Simulation summary

| Crystal | Case | Method | Remark | Result |
|---|---|---|---|---|
| bare GaN(10-10) | ordered monolayer of the thiol C12H26S (R-SH → RS* + H*, R = dodecyl, H* on a surface anion), 4.06 molecules per nm², 2 per cell | rev-vdW-DF2 | not checked against measurements | energy change per molecule on reaction of the gas with the uncoated surface (negative if energy is released) -3.66 eV; reaction energy per unit area relative to the uncoated surface and gas-phase molecules (negative = favorable) -14.8 eV/nm² |
| bare W(110) | ordered monolayer of the thiol C10H5F17S (R-SH → RS* + ½ H2, R = 1H,1H,2H,2H-perfluorodecyl), 2.36 molecules per nm², 1 per cell | optB88-vdW on rev-vdW-DF2 geometries | not checked against measurements | energy change per molecule on reaction of the gas with the uncoated surface (negative if energy is released) -3.48 eV |
| bare Ru(0001) substrate | ordered monolayer of the phosphonic acid C8H19O3P (R-PO(OH)2 → RPO3H* + ½ H2, R = octyl), 3.17 molecules/nm², 1 per cell | BEEF-vdW on rev-vdW-DF2 geometries | not checked against measurements | energy change per molecule on reaction of the gas with the uncoated surface (negative if energy is released) -2.03 eV; work function of the surface without the monolayer 5.23 eV |
| clean TiN(100) surface | ordered monolayer of the thiol C12H26S (R-SH → RS* + ½ H2, R = dodecyl), 3.74 molecules/nm², 1 per cell | r2SCAN+rVV10 on rev-vdW-DF2 geometries | not checked against measurements | energy change per molecule on reaction of the gas with the uncoated surface (negative if energy is released) -2.28 eV; work function of the surface without the monolayer 2.80 eV |